Computed values

Q: What does LAK on r2SCAN geometries give for an O atom (bonded to 1 In, 1 Ga and 1 Zn; to 2 In, 1 Ga and 1 Zn without the defect; 2.40 Å from the defect) at an O vacancy holding one H (charge -1; as H on metal; the missing O was bonded to 1 In and 2 Zn; nearest metals Zn at 1.2 Å, In at 1.9 Å, Zn at 2.1 Å, Ga at 3.1 Å and Zn at 3.7 Å) in amorphous InGaZnO4 with a low mass density of 5.53 g cm⁻³ (remark: such values missed their lab check; a learned potential made the glass; metals trap two of the electrons, and in HSE06 such forms are almost never as stable as charge +1; includes a lasting rearrangement of the glass)?
A: The ¹⁷O quadrupolar coupling constant C_Q is 4.21 MHz.